Simulation summary

Task: estimate the r2SCAN+SOC result for TiTaC [P3m1] (using the TiWC cell parameters).
Answer: density of states within about 0.2 eV of the Fermi level 0.772 states/eV per atom and mean Fermi velocity 3.196 10⁵ m/s